Computed values

SevenNet-l3i5 (machine-learned potential) gives CdIn2HfO6 (cadmium indium hafnium oxide) (P-6m2, no. 187) a lowest ω_opt(Γ) (< 0 if imaginary) of -150.4 cm-1.